Simulation summary

cassiterite (SnO2), Zn–Zn complex (Zn_Sn–Zn_Sn), charge -3, spin 1/2, about Cs symmetry, nucleus: O with 1 Sn at 2.10 Å and 2 Zn at 2.15 to 2.21 Å, with the most spin / DD-PBE0 on HSE06 geometries / isotropic ¹⁷O hyperfine constant A_iso: -48.2 MHz / axial component of the ¹⁷O hyperfine tensor, (A∥ − A_iso)/2: -136 MHz / ¹⁷O CQ: -14.7 MHz / spin-up minus spin-down electron count in the atom's Voronoi cell: 0.945 electrons
fluorinated bixbyite In2O3(111), with 3.4 F per nm², reaction In(OiPr)3* → In vacancy + In(OiPr)3(g) at a top In atom (originally bonded to 3 O and 3 F), 1.78 nm² cell / r2SCAN+rVV10 (remark: not checked against measurements; a state may be metastable) / energy cost of releasing the etch product from the surface into the gas phase: 7.44 eV
stibnite (Sb2S3), Pd interstitial / r2SCAN+rVV10 / Bader charge of the Pd atom in charge state +4: 0.41 e / Bader charge of the Pd atom in charge state +2: 0.25 e / Bader charge of the Pd atom in charge state 0: 0.00 e / Bader charge of the Pd atom in charge state -2: -0.21 e
tetragonal SrTiO3 (space group I4/mcm), Os on Ti's site, net spin 0 μB at charge +4 and 1 μB at charge +3 / DD-r2SCAN (remark: depends on the cell's size; may include a distortion of the host itself) / transition level ε(4+/3+) measured from the VBM: 0.83 eV / transition level ε(4+/3+) measured down from the CBM: 2.92 eV
nitrided SiO2/4H-SiC (polar faces), interstitial H (charge -1; 0.5 Å into the amorphous SiO2 from the interface at the C face (000-1) of 4H-SiC; nearest its centre are H at 0.0 Å, O at 1.0 Å and C at 1.6 Å) in a stack / PBEsol on HSE06 geometries (remark: atoms' shifts narrowly missed their lab check; one small model of the interface; its carriers may lie in a trap of the stack's own; the H stays a proton, with its electrons on the stack's own atoms) / defect-induced initial-state ΔEB(O 1s) for one atom at a distance of 1.0 Å from the defect center: -2.32 eV / defect-induced initial-state ΔEB(C 1s) for one atom at a distance of 1.6 Å from the defect center: -3.36 eV / defect-induced initial-state ΔEB(Si 2p) for one atom at a distance of 2.1 Å from the defect center: -1.00 eV / defect-induced initial-state ΔEB(Si 2p) for one atom at a distance of 2.4 Å from the defect center: -0.61 eV / defect-induced initial-state ΔEB(Si 2p) for one atom at a distance of 2.6 Å from the defect center: -0.73 eV / defect-induced initial-state ΔEB(O 1s) for one atom at a distance of 2.8 Å from the defect center: -0.59 eV
amorphous In-Ga-Zn-O (In:Ga:Zn = 3:1:1), O atom (neighbours Zn at 2.12 Å (which has 4 O), In at 2.12 Å (4 O), In at 2.14 Å (4 O), In at 2.18 Å (6 O); 1.92 Å from the defect) at an O vacancy holding one H (charge +1; as H on metal; the missing O was bonded to 3 In and 1 Zn; nearest metals In at 2.1 Å, In at 2.2 Å, Zn at 2.2 Å, In at 2.4 Å and Ga at 2.9 Å) / HSE06 on r2SCAN geometries (remark: such values missed their lab check; a learned potential made the glass) / ¹⁷O quadrupolar coupling constant C_Q: 1.93 MHz / asymmetry ηQ of the quadrupole coupling tensor: 0.82
amorphous In-Ga oxide (In:Ga = 1:5), Ga atom (with a share of the trapped electrons; neighbours O at 1.85, 1.91 and 1.98 Å; nearest metal Ga at 2.44 Å; 4.99 Å from the defect) at interstitial H (charge -1; as a hydroxyl; nearest metals Ga at 2.6 Å, Ga at 2.6 Å, Ga at 2.7 Å, Ga at 2.8 Å and Ga at 3.0 Å) / HSE06 on r2SCAN geometries (remark: such values missed their lab check; a learned potential made the glass; metals trap two of the electrons, and in HSE06 such forms are almost never as stable as charge +1; includes a lasting rearrangement of the glass) / ⁷¹Ga NMR quadrupolar coupling parameter C_Q: -31.8 MHz / asymmetry ηQ of the quadrupole coupling tensor: 0.65
(Na, Al)-codoped ZnO in the rocksalt structure (25% and 25% of cation sites, respectively), 0 GPa, Zn24Na12Al12O48 quasirandom supercell, single configuration / HSE06 on r2SCAN+rVV10 geometries (remark: not checked against measurements) / ΔEv relative to wurtzite (anion alignment): -0.89 eV / CBO with respect to the wurtzite phase (anion-aligned, positive if higher than in wurtzite): 0.72 eV
antipolar Pbca phase of ZrO2 with La substituted on 6.25% of the cation sites and 1.56% of the O sites vacant for charge compensation, εxx = εyy = -2% referred to the polar phase's (001) plane, this phase's own lowest-energy orientation, one SQS realization, Zr30La2O63 / HSE06 on r2SCAN+rVV10 geometries (remark: not checked against measurements) / energy of the highest filled state with respect to the polar Pca2_1 film's, with the anions as the alignment reference: -0.09 eV / conduction-band offset relative to the polar Pca21 film (anion-aligned): -0.05 eV
OH-terminated α-cristobalite SiO2(101) with 4.9 single Si-OH groups per nm², band of the Si-O stretch of OH bonded to Si (one mode per cell) at the reacting site before the step O-HfCl(OH)2* + H2O → O-Hf(OH)3* + HCl (earlier: HfCl4 binds at O-H and loses Cl as HCl, then H2O replaces the grafted group's Cl with OH, releasing HCl (twice)), 1.6 nm² supercell / DFT-PBEsol (remark: not checked against measurements; rough, from few k-points) / per-cell infrared absorption intensity summed over x and y in the surface plane: 150 km/mol
ZB GaAs, W interstitial, total magnetization (μB): 1 for q = +1, 0 for q = 0 / hybrid DFT (HSE06) / ΔQ (+1/0): 2.99 amu^½ Å / largest single-atom relaxation between charge states +1 and 0: 0.16 angstrom
adsorbate-free monoclinic HfO2(001) surface, ordered monolayer of the carboxylic acid C12H24O3 (R-COOH → RCOO* + H*, R = 11-hydroxyundecyl, H* on a surface anion), 3.79 molecules per square nanometre, with 1 in the computational cell / r2SCAN+rVV10 on rev-vdW-DF2 geometries (remark: not checked against measurements; the surface may rebuild to a lower form; includes a rearrangement of the surface) / energy of reaction per attached molecule starting from the unfunctionalised substrate and the gas (negative if downhill): -3.66 eV